DFT results

| Compound | Space group | Functional | Result |
|---|---|---|---|
| rhombohedral ordered RbCd$_{0.5}$Zn$_{0.5}$Cl$_{3}$ | R$\bar{3}$ | r2SCAN + SOC | valence-band spin splitting Δ$_{v}$ 0.00 meV; valence-band spin-splitting coefficient α 0.00 eV Å; CB spin splitting 0.00 meV; linear spin-splitting coefficient of the conduction band 0.00 eV Å |
| Cs6Br3ClF2 | C2/m | r2SCAN+rVV10 | shortest Cs–F bond length 3.07 Å; shortest Cs–Cl bond length 3.36 Å; shortest Cs–Br bond length 3.42 Å |